Crystal	Symmetry	System	Theory	Remark	Result
amorphous Si3N4 surface with 4.3 NH2 nm⁻² and 4.3 NH nm⁻²	-	reaction N-H* + AlMe2(OiPr) → N-AlMe(OiPr)* + CH4 (AlMe2(OiPr) = isopropoxodimethylaluminium), 1.16 nm² cell, gas at 10 Pa	transition-state theory on ωB97M-V//r²SCAN+rVV10	r2SCAN+rVV10 missed its lab check on sticking probabilities; its edge-sharing tetrahedra may be unusually reactive; one patch of a glass that a learned potential made; the slab has a lower form; with estimated vibrations	log10 of the rate constant of the reaction from the adsorbed state in s⁻¹ (250 °C) -1.0
amorphous InGaZnO4 cooled from the melt at 3 K/ps	-	Zn atom (neighbours O at 1.93, 2.01 and 2.11 Å; H at 1.78 Å; nearest metal Ga at 2.79 Å; 1.66 Å from the defect) at an O vacancy holding one H (charge -1; as H on metal; the missing O was bonded to 2 In, 1 Ga and 1 Zn; nearest metals Zn at 1.7 Å, Ga at 1.7 Å, In at 2.0 Å, In at 2.3 Å and Zn at 3.2 Å)	r²SCAN	such values missed their lab check; a learned potential made the glass; it may ionize in a larger cell; metals trap two of the electrons, and in HSE06 such forms are almost never as stable as charge +1	quadrupole coupling C_Q of ⁶⁷Zn 16.2 MHz; field-gradient asymmetry η 0.68
stack of MoSe2, WSe2 and WSe2 (bottom to top) in AbA BcB AbA stacking	-	sites lettered from the bottom, anions in capitals, strained to a common lattice	optB86b-vdW	not checked against measurements	spacing between the facing atomic planes of layers 1 and 2 (from the bottom) 3.184 Å; spacing between the facing atomic planes of layers 2 and 3 (from the bottom) 3.198 Å
gas-phase dissociation BMeEt → BMe + C2H5	-	-	CCSD(T)//ωB97X-D3(BJ)	not checked against measurements	bond dissociation energy at 0 K 2.92 eV
Sn at the coincidence interface of Cu(111) with Al-terminated α-Al2O3(0001)	-	one solute atom per 0.72 nm², matched at 13:4 surface cells, rotated by 13.9°, Al2O3 strained by -4.2% and -4.2%	RPBE	the same calculation in r2SCAN missed its lab check; an idealized interface, with no sites tried inside the Al2O3; the cell's two interfaces act on each other across the thin layer; the fracture surfaces are metastable	Rice-Wang change in the work of separation per solute atom (negative if embrittling) (solute on the Cu fracture surface) -0.78 eV
Al/Ni-terminated NiAl(110) with adsorbed AlH2	-	-	rev-vdW-DF2	-	net Bader charge on the adsorbate 0.55 e; work function change on adsorption (one adsorbate per 0.94 nm²) -0.01 eV; highest harmonic wavenumber of the adsorbate 1889 cm-1
tetragonal hafnium cobalt silicide HfCo2Si2	I4/mmm	averaged over orientations, single crystal with fully diffuse surfaces	r²SCAN with spin–orbit coupling + a Boltzmann size-effect model	not checked against measurements; its bulk resistivity comes from a calculation that missed its lab check	square-wire resistivity at 295 K (5 nm wide) 44.3 μΩ cm; square-wire resistivity at 295 K (10 nm wide) 29.5 μΩ cm; square-wire resistivity at 295 K (20 nm wide) 21.9 μΩ cm; square-wire resistivity at 295 K (50 nm wide) 17.4 μΩ cm
the Si vacancy on Si/Ta-terminated CuAl2-type Ta2Si(110)	-	ideal cut, lowest-energy termination	RPBE	not checked against measurements; its lowest form is Ta vacancy plus Ta on Si's site; this ideal face wouldn't be stable in equilibrium	effective formation energy (against the bulk, stoichiometric crystal at 300 °C) 1.33 eV
Al3Li	Pm-3m	off-center Cl on Li's site	RPBE	not checked against measurements	formation energy relative to that of Cl's most stable site (extreme Al-rich limit, where a native defect costs no energy) 0.84 eV; formation energy relative to that of Cl's most stable site (extreme Li-rich limit, where a native defect costs no energy) 1.29 eV; formation energy relative to that of Cl's most stable site (chemical potentials midway between their two extremes) 1.07 eV
gas-phase dissociative electron attachment e⁻ + ZnMe(SH) → Zn(SH)⁻ + CH3	-	-	PBE0-D3(BJ)//ωB97X-D3(BJ)	not checked against measurements	thermochemical threshold energy at 0 K 1.35 eV
wurtzite cadmium(II) sulfide	P63mc	W_i center, in the growth that favours it most, with chemical potentials relative to the elements of 0 eV for W	r²SCAN+rVV10 with HSE06 band edges	a lower state may be missing; not checked against measurements	formation energy with Fermi level at valence band top (charge +2) 2.03 eV; formation energy with Fermi level at valence band top (charge +1) 3.54 eV
theta-aluminium oxide	-	V_Al center, charge +2, spin 3/2, on the Al site with 4 O at a mean 1.77 Å, about C1 symmetry, nucleus: Al with 6 O at 1.78 to 2.10 Å, part of the defect, 3.49 Å from the atom with the most spin	r²SCAN on HSE06 geometries	a lower, rearranged state exists; the state is in doubt; the ground state is unsure	quadrupole coupling eQVzz/h of ²⁷Al -9.76 MHz; net spin on the atom (in its Voronoi cell) -0.010 electrons
one O2 molecule on free-standing monolayer 1H-WSe2 with two Se vacancies, one in each face and as close as they can be	-	dissociated and chemisorbed	r²SCAN+rVV10	one such state, which may not be the lowest	calculated gap between the filled and empty levels at Γ (in a periodic sheet of 79 atoms) 1.64 eV
a-InGaZnO (In:Ga:Zn = 1:3:6)	-	O atom (neighbours Ga at 1.86 Å (which has 4 O), Ga at 1.86 Å (4 O), Zn at 2.06 Å (4 O); 2.3 Å from the defect) at an O vacancy (charge +2; the missing O was bonded to 1 In, 1 Ga and 1 Zn; nearest metals Ga at 2.3 Å, Zn at 2.4 Å, In at 2.5 Å, Ga at 2.7 Å and Zn at 3.2 Å), 1 eV broadening, energy scale calibrated to ZnO's measured peak	r²SCAN with a full core hole	such values missed their lab check; a learned potential made the glass	onset of the O K-edge absorption (where the cross-section reaches 0.25 Mb) 531.97 eV; centroid of the O K-edge absorption (over 528 to 548 eV) 538.75 eV; peak energy of the O K-edge absorption (1st of 3 peaks) 534.1 eV; peak energy of the O K-edge absorption (2nd of 3 peaks) 537.1 eV; peak energy of the O K-edge absorption (3rd of 3 peaks) 542.2 eV
(110)-oriented FCC Cu surface with one O atom adsorbed at the same site in every primitive surface cell	-	primitive surface cell	LAK + Boltzmann transport	the same calculation in r2SCAN missed its lab check; the layer's order was imposed; the layer has no moiré or disorder to scatter from	diffuseness 1 - p of electron scattering (share of drift momentum lost, 0 if specular) 0.262; added resistivity times thickness per surface of a thick film (averaged over current directions) 3.46 μΩ cm nm; added resistivity times thickness per surface of a thick film (current along [1-10]) 3.58 μΩ cm nm; added resistivity times thickness per surface of a thick film (current along [001]) 3.33 μΩ cm nm
hexagonal AlN (aluminum nitride)	P63mc	knocked-on nitrogen atom, wurtzite structure, bonded to 4 Al, 192-atom cell at 0 K, kicked about 3° off the line of one of its bonds, away from that neighbour, 68° from pointing at a bonded neighbour, 106° from the c axis, on a line that passes 1.4 Å from the N atom 4.1 Å ahead	r²SCAN molecular dynamics	-	greatest kinetic energy of any other atom (after a recoil of 11.9 eV) 0.9 eV; greatest kinetic energy of any other atom (after a recoil of 14.3 eV) 0.7 eV; greatest kinetic energy of any other atom (after a recoil of 17.2 eV) 1.2 eV; greatest kinetic energy of any other atom (after a recoil of 20.6 eV) 5.2 eV; greatest kinetic energy of any other atom (after a recoil of 22.6 eV) 1.0 eV; greatest kinetic energy of any other atom (after a recoil of 24.8 eV) 1.8 eV